First-principles data

interstitial H near the interface of amorphous Al2O3 on SnO(001), site in a-Al2O3 at 4.9 Å from interface no. 2, bound to 1 O in the +1 state and to 2 Al in the -1 state | TASK (remark: one site in one model; one charge is only metastable; its depth differs with its charge; the same calculation in HSE06 missed its lab check) | ε(+1/-1) − E_VBM, SnO -0.13 eV | ε(0/-1) − E_VBM, SnO -1.63 eV